Q: What does HISS give for V_O with 2 N substituted for 2 adjacent O near the amorphous SiO2/amorphous InGaZnO4 interface (model 2) (1.3 Å into the amorphous InGaZnO4 from interface 2) (remark: one site in one model; the same calculation in HSE06 missed its lab check)?
A: The +2/0 trap level above the valence band edge of amorphous InGaZnO4 is 1.94 eV.